First-principles data

Q: What does r2SCAN+rVV10 give for Cs2CdSnTe4 (C2/c, #15)?
A: The magnetization M is 0.0 μB/atom.

Task: estimate the hybrid DFT (HSE06) result for Bi3NbO7 (P2_1, #4).
Answer: magnetization M 0.0 μB/atom

Task: estimate the DFT (r2SCAN) result for ordered Ta1.5Nb1.5VIr4Ge4 (P-4, #81).
Answer: magnetization M 0.0 μB/atom

Task: estimate the HSE06+D3 result for ScIrSeS2 (Pnma).
Answer: magnetization M 0.0 μB/atom

Task: estimate the DFT (r2SCAN) result for Mn3Ni2Zn (P4/mmm, #123).
Answer: magnetization M 2.2 μB/atom

Task: estimate the DFT (r2SCAN) result for Al3Te5 (Pnnm, #58).
Answer: magnetization M 0.0 μB/atom

Q: What does DFT (r2SCAN) give for GeSi2N4 (R-3)?
A: The magnetization M is 0.0 μB/atom.

Task: estimate the DFT (r2SCAN) result for Al2Mo3O8 (P6_3mc, #186).
Answer: magnetization M 0.0 μB/atom

Q: What does DFT (r2SCAN) give for NaGeSi2As3 (P6_3, #173)?
A: The magnetization M is 0.0 μB/atom.

Q: What does hybrid DFT (HSE06) give for BaPbZrPoO6 (C2/c, #15)?
A: The magnetization M is 0.0 μB/atom.

Task: estimate the DFT (r2SCAN) result for Ti3Ta2Ge3 (P6_3/mcm, #193).
Answer: magnetization M 0.0 μB/atom

Q: What does vdW-DF-cx give for CdI2-type rhodium ditelluride?
A: The magnetization M is 0.0 μB/atom.

Task: estimate the r2SCAN+U result for LaCuO3 (Pnma, #62).
Answer: magnetization M 0.0 μB/atom

Q: What does r2SCAN+rVV10 give for K2ZnTe2 (Ibam, #72)?
A: The magnetization M is 0.0 μB/atom.

Q: What does DFT (r2SCAN) give for Pt2Ga (I4/mmm)?
A: The magnetization M is 0.0 μB/atom.

Task: estimate the DFT (r2SCAN) result for magnesium dioxide (Pa-3, #205).
Answer: magnetization M 0.0 μB/atom

Task: estimate the r2SCAN+rVV10 result for K3NbO4 (P-1).
Answer: magnetization M 0.0 μB/atom

Q: What does DFT (r2SCAN) give for Mg2Hf6CN7 (Fm-3m)?
A: The magnetization M is 0.0 μB/atom.

Task: estimate the DFT (PBEsol) result for ordered Hf0.75Ti0.25O2 (P-43m, #215).
Answer: magnetization M 0.0 μB/atom

Task: estimate the DFT (r2SCAN) result for calcium monoaluminate (R3m, #160).
Answer: magnetization M 0.0 μB/atom

Task: estimate the DFT (r2SCAN) result for CoGa4N5 (P3m1) (remark: the magnetic order is undecided).
Answer: magnetization M 0.0 μB/atom

Q: What does hybrid DFT (HSE06) give for CaSn(CO3)2 (R-3)?
A: The magnetization M is 0.0 μB/atom.

Q: What does DFT (r2SCAN) give for Zr2Nb (P-3m1, #164)?
A: The magnetization M is 0.0 μB/atom.

Measurements on Co2Mn0.5Ti0.5Ge (alloy, Fm-3m) find a saturation moment per atom of 0.85 μB (low temperature compared to Tc, SQUID magnetometry).
Q: What does DFT (r2SCAN) give for TiMnCo4Ge2 (I4_1/amd, #141)?
A: The magnetization M is 0.9 μB/atom.